First-principles data

r²SCAN+rVV10 with HSE06 band edges run on hexagonal Zr(10-11)/tetragonal GeO2(110) stack, lattice match 3 (remark: this method failed a lab check: a barrier's change between two metals on one substrate) finished: n-type Schottky barrier = -0.190 eV, p-type Schottky barrier = 3.94 eV
r²SCAN+rVV10 with HSE06 band edges run on Cd(10-10) contact to 1L phosphorene (remark: this method failed a lab check: a barrier's change between two contacts, against spectra) finished: n-type Schottky barrier = 0.290 eV, p-type Schottky barrier = 1.23 eV
r²SCAN+rVV10 with HSE06 band edges run on hexagonal Cd(0001)/cubic Lu2O3(110) stack (remark: this method failed a lab check: a barrier's change between two metals on one substrate) finished: n-type Schottky barrier = 2.30 eV, p-type Schottky barrier = 3.42 eV
r²SCAN+rVV10 with HSE06 band edges run on bcc Ta(110)/ε-ZnO2H2(001) stack (remark: this method failed a lab check: a barrier's change between two metals on one substrate) finished: n-type Schottky barrier = 0.998 eV, p-type Schottky barrier = 3.93 eV
r²SCAN+rVV10 with HSE06 band edges run on Fm-3m Au(111) on Pc Ag2ZnSiS4(010) (remark: this method failed a lab check: a barrier's change between two metals on one substrate) finished: n-type Schottky barrier = 1.59 eV, p-type Schottky barrier = 1.39 eV
r²SCAN with HSE06 band edges run on Tl on InAlP2(110) (remark: this method failed a lab check: a barrier's change between two contacts on one III–V crystal; this method failed a lab check: a barrier's change between two nitrides or other such compounds on Si or Ge) finished: n-type Schottky barrier = 1.25 eV, p-type Schottky barrier = 0.983 eV
r²SCAN+rVV10 with HSE06 band edges run on cubic TaN(100)/cubic GaSb(100) stack (remark: this method failed a lab check: a barrier's change between two metals on one substrate) finished: n-type Schottky barrier = 0.626 eV, p-type Schottky barrier = -0.0116 eV
r²SCAN+rVV10 with HSE06 band edges run on Pm-3m FeNi3(110) on F-43m AlAs(110) (remark: this method failed a lab check: a barrier's change between two metals on one substrate) finished: n-type Schottky barrier = 0.958 eV, p-type Schottky barrier = 1.02 eV
r²SCAN+rVV10 with HSE06 band edges run on tetragonal SrGa4(101)/rhombohedral MoS2(0001) stack (remark: this method failed a lab check: a barrier's change between two metals on one substrate) finished: n-type Schottky barrier = 0.360 eV, p-type Schottky barrier = 1.05 eV
r²SCAN+rVV10 with HSE06 band edges run on Ta(110)/LaOCl(001) (matlockite structure) interface finished: n-type Schottky barrier = 1.39 eV
r²SCAN+rVV10 with HSE06 band edges run on Fm-3m Ag(111) on R-3m CaUO4(01-12) (remark: this method failed a lab check: a barrier's change between two metals on one substrate) finished: n-type Schottky barrier = 0.522 eV, p-type Schottky barrier = 3.06 eV
r²SCAN+rVV10 with HSE06 band edges run on fcc Al(110)/tetragonal AlGaAs2(100) [zincblende (110)] stack (remark: this method failed a lab check: a barrier's change between two metals on one substrate) finished: n-type Schottky barrier = 0.994 eV, p-type Schottky barrier = 0.756 eV
r²SCAN with HSE06 band edges run on IrSi/CdZnTe2(001) interface (remark: this method failed a lab check: a barrier's change between two contacts on one III–V crystal; this method failed a lab check: a barrier's change between two nitrides or other such compounds on Si or Ge) finished: n-type Schottky barrier = 0.776 eV, p-type Schottky barrier = 0.701 eV
r²SCAN+rVV10 with HSE06 band edges run on monolayer MoSSe (S side down) on TiTe2 (remark: this method failed a lab check: a barrier's change between two contacts, against spectra) finished: n-type Schottky barrier = 0.631 eV, p-type Schottky barrier = 1.32 eV
r²SCAN+rVV10 with HSE06 band edges run on Ta(110)/YF3(001) (β-YF3 structure) interface finished: n-type Schottky barrier = 3.47 eV
r²SCAN+rVV10 with HSE06 band edges run on VTe2 contact to 1L WSi2N4 (remark: this method failed a lab check: a barrier's change between two contacts, against spectra) finished: n-type Schottky barrier = 1.70 eV, p-type Schottky barrier = 0.998 eV
r²SCAN+rVV10 with HSE06 band edges run on monolayer TiS3 on Ru(11-20) (remark: the sheet didn't stay whole; this method failed a lab check: a barrier's change between two contacts, against spectra) finished: n-type Schottky barrier = 0.0715 eV, p-type Schottky barrier = 1.04 eV
r²SCAN+rVV10 with HSE06 band edges run on Ni(111)/GeO2(100) (rutile structure) interface finished: n-type Schottky barrier = -0.112 eV
r²SCAN+rVV10 with HSE06 band edges run on rhombohedral Ni3S2(10-11)/anti-Ruddlesden-Popper Ca4P2O(001) stack (remark: this method failed a lab check: a barrier's change between two metals on one substrate) finished: n-type Schottky barrier = 1.31 eV, p-type Schottky barrier = 0.724 eV
r²SCAN+rVV10 with HSE06 band edges run on fcc Pd(110)/orthorhombic Sr2Ta2O7(010) stack (remark: this method failed a lab check: a barrier's change between two metals on one substrate) finished: n-type Schottky barrier = 0.720 eV, p-type Schottky barrier = 3.64 eV
r²SCAN+rVV10 with HSE06 band edges run on hexagonal C(0001)/cubic Ca3SnO(110) stack (remark: this method failed a lab check: a barrier's change between two metals on one substrate) finished: n-type Schottky barrier = 0.715 eV, p-type Schottky barrier = -0.474 eV
r²SCAN+rVV10 with HSE06 band edges run on fcc Pt(111)/monoclinic HfZrO4(10-2) [ferroelectric hafnia (210)] stack (remark: this method failed a lab check: a barrier's change between two metals on one substrate) finished: n-type Schottky barrier = 3.14 eV, p-type Schottky barrier = 2.58 eV
r²SCAN+rVV10 with HSE06 band edges run on monoclinic CuAl(11-2)/half-Heusler HoNiSb(110) stack (remark: this method failed a lab check: a barrier's change between two metals on one substrate; 4f levels left out) finished: n-type Schottky barrier = 0.108 eV, p-type Schottky barrier = 0.306 eV
r²SCAN+rVV10 with HSE06 band edges run on Im-3m K(110) on Fm-3m K2Pt(111), fit 2 (remark: this method failed a lab check: a barrier's change between two metals on one substrate) finished: n-type Schottky barrier = 0.148 eV, p-type Schottky barrier = 1.68 eV